First-principles data

DFT (r2SCAN) gives the (101) surface of Y3TaO7 (space group C2221) a γ_surf of 0.94 J/m2.
DFT (r2SCAN) gives the (0001) facet of Hg₂Zr₂Hf₃C₂N₂ (space group R3̄m) a work function Φ of 4.44 eV.
r²SCAN+rVV10 predicts that La₂TlKSe₄ (space group P2/m) has a ΔEf of -1.87 eV atom⁻¹.
DFT (r2SCAN) predicts that the (103) facet of Ca₂Na₃SbO₆ (space group Fddd) (remark: on (103), nearest to O) has an activation barrier Ea for dissociative adsorption of H₂(g) calculated with the r2SCAN functional of 0.05 eV, a DFT-r2SCAN reaction barrier for H₂ dissociation from the adsorbed molecular precursor of 0.13 eV and a DFT-r2SCAN transition-state energy for bond cleavage in H₂ of 0.05 eV.
DFT (r2SCAN) predicts that Ba₁₀O₂₅P₆ (space group P6̄) has a magnetization M of 0.00 μB per atom.
r²SCANh predicts that La8Ta7PO32 (space group P1) has a magnetization M of 0.00 μB per atom.
the study of a defect (r²SCAN+rVV10, against HSE06's band edges) predicts that a H interstitial in AlMg₂CuTe₄ (space group I4̄2m) has an energy of formation of the defect with the Fermi energy at the gap centre, in the growth limit that favours it of 1.54 eV.
hybrid DFT (HSE06) predicts that Ac2ZnO4 (space group P42/ncm) has a calculated Eg^dir of 3.10 eV, a calculated band gap with SOC of 3.12 eV, a D_calc of 9.24 g/cc and a formation energy ΔEcp relative to the most competing phases of 48 meV per atom.
r²SCAN+U gives Ni₉CuO₁₀ (space group P1̄) a G of 95 GPa and an E of 247 GPa.
r²SCAN+U predicts that molybdic oxide (space group P2/c) has a bulk modulus of 35 GPa.
r²SCAN+rVV10 gives the (2-10) surface of ZnNiIn4Al4F30 (space group P-1) an IE (semilocal DFT) of 10.04 eV and an electron affinity (semilocal DFT) of 8.89 eV.
r²SCAN+rVV10 gives SnCaSe₂ (space group Imma) a volume per atom of 26.5 A^3/atom.
r²SCAN+rVV10 gives Mn₈Mg₄Ba₅K₂As₁₂ (space group P3̄m1) a highest magnetic moment on any atom of 4.10 μB, a saturation magnetization of 0.00 T, a Fermi-level spin polarization magnitude of 0.00 % and an energetic preference for ferromagnetism over the lowest-lying alternative ordering of -259 meV per magnetic atom.
DFT (r2SCAN) gives the (100) facet of TaBaO₃ (space group Pm3̄m) an adsorption energy of intact H₂ (r²SCAN) of -0.23 eV.
DFT (r2SCAN) predicts that V₇TiAg₇GdO₈F₃₂ (space group P1) has a ΔEf of -2.66 eV atom⁻¹.
r²SCAN+rVV10 gives PbZn11Te8Se4 (space group P1) a bulk modulus of 49 GPa.
r²SCANh predicts that InAl4N5 (space group I-4) has a volume per atom of 11.2 A^3/atom.
r²SCAN+rVV10 gives Bi₅Te₆ (space group Cm) a bulk modulus of 13 GPa.
DFT (r2SCAN) predicts that TiNbN2 (space group P4/mmm) has a ΔEf of -1.52 eV atom⁻¹.
DFT (r2SCAN) predicts that Y₂Ge₃O₉ (space group P6₃/m) has a G of 11 GPa and an E of 33 GPa.
r²SCAN+rVV10 predicts that Sn₇RhGaAg₁₅Se₈S₁₆ (space group P1) has a volume per atom of 24.7 A^3/atom.
DFT (r2SCAN) predicts that MnYB₂ (space group Pnma) has a D_calc of 5.51 g/cc, a formation energy ΔEcp relative to the most competing phases of 46 meV per atom, a crystal binding energy relative to isolated atoms of 5.40 eV atom⁻¹ and a N(EF) of 0.08 per eV per atom.
DFT (r2SCAN) predicts that the (110) facet of AuCu₄Sc₃ (space group P4/mmm) has a γ_surf of 1.33 J/m2.
DFT (r2SCAN) predicts that SnTiAg₄S₆ (space group P3) has a D_calc of 5.27 g/cc, a formation energy ΔEcp relative to the most competing phases of 29 meV per atom and a crystal binding energy relative to isolated atoms of 3.64 eV atom⁻¹.